With PET-MAD-S 1.6 (machine-learned potential), we obtain for cubic YB6 (yttrium hexaboride) (space group Pm-3m) a Hill shear modulus of 95.30 GPa, a Young's modulus E in the Hill approximation of 239.4 GPa, a stiffness matrix element C11 of 441.6 GPa, a stiffness matrix element C12 of 24.71 GPa, a stiffness matrix element C44 of 52.94 GPa and a Poisson's ratio (Voigt–Reuss–Hill average) of 0.256. Experiment gives it a Young's modulus of 383 GPa.